Simulation summary

LaAuAl2 (space group Cmcm) / DFT (r2SCAN) / magnitude of e²qQ/h at the Al site: 3.44 MHz / position of the highest-frequency peak in the aluminum NQR spectrum: 0.935 MHz
Ca1 Mg1 S8 Sc4 (space group R3m, #160) / DFT (r2SCAN) / magnitude of e²qQ/h at the Mg site: 0.652 MHz / position of the highest-frequency peak in the magnesium NQR spectrum: 0.195 MHz